| Compound | Symmetry | Case | Theory | Remark | Energy relative to the P1 order with 100% unlike pairs [meV/atom] |
|---|---|---|---|---|---|
| CdHgV2O6 | P1 | P1 order with 50% unlike pairs | PET-OMat-S (machine-learned potential) | - | 0.344 |
| triclinic MgGaAlSe2TeS | P1 | P1 order with 67% unlike pairs | mBEEF | doubtful: it includes the strain energy of another functional's geometry | 2.077 |